DFT results

1. Hf4N (space group Cmce), at 2.5 GPa: DFT-PBEsol cell volume per atom 17.6 Å³/atom
2. AlMn (space group Pm-3m), +1% biaxial strain in the (110) plane: DFT (r2SCAN) cell volume per atom 14.1 Å³/atom